| Crystal | Symmetry | Method | Remark | Result |
|---|---|---|---|---|
| Co8Mn4Si3B | Pm-3m | DFT (r2SCAN) | - | largest atomic moment 3.11 μB; magnetisation 1.32 T; size of the spin polarisation at Fermi level 99 %; lead of parallel spins over the best other order 90 meV per magnetic atom |
| LiFe(O2)2 | P42/n | hybrid DFT (HSE06) | - | largest atomic moment 3.69 μB; magnetisation 0.00 T; lead of parallel spins over the best other order -77 meV per magnetic atom |
| CrGa2ScSe6 | P3m1 | r²SCAN+rVV10 | the magnetic order is undecided | largest atomic moment 2.97 μB; magnetisation 0.15 T; lead of parallel spins over the best other order 0.0 meV per magnetic atom |
| OsTi2Te4 | Cm | r²SCAN+rVV10 | the magnetic order is undecided | largest atomic moment 1.31 μB; magnetisation 0.00 T; size of the spin polarisation at Fermi level 0.00 %; lead of parallel spins over the best other order -1.9 meV per magnetic atom |